First-principles data

Calculations on Zn3As2O3Cl6 in I-43m with r2SCAN+rVV10 yield a main component Vzz of the arsenic EFG tensor of -29.36 10²¹ V/m², an As quadrupolar asymmetry parameter ηQ of 0.00, a ⁷⁵As nuclear quadrupole resonance (NQR) frequency of 110.4 MHz and an arsenic-75 nuclear quadrupole coupling of 220.8 MHz.

Calculations on B4As2Cl4 in Fdd2 with r2SCAN+rVV10 yield a main component Vzz of the arsenic EFG tensor of 11.98 10²¹ V/m², an As quadrupolar asymmetry parameter ηQ of 0.43, a ⁷⁵As nuclear quadrupole resonance (NQR) frequency of 46.5 MHz and an arsenic-75 nuclear quadrupole coupling of 90.1 MHz.